Computed values

compound; space group; theory; remark; heat of formation [eV/atom]
SnZrTi2O8; Pmm2; DFT (LDA); doubtful: it includes the strain energy of another functional's geometry; -3.06